crystal  case  method  remark  energy of solution of silicon from α-cristobalite, releasing monoclinic ZrO₂ [eV per Si]  dopant-induced shift in the vacuum-level step ΔE_vac (dopant side minus far side) [eV]
free-standing (001) slab of antipolar orthorhombic (Pbca) ZrO₂ with 6 cation layers  orientation indexed to a 10.1 × 5.3 × 5.1 Å cell, clean slab, 1 substitutional Si at Zr sites in each 53 Å² lateral cell, dopants in cation layer 1 from the surface  LDA on r2SCAN+rVV10 geometries  not checked against measurements  -0.400  0.27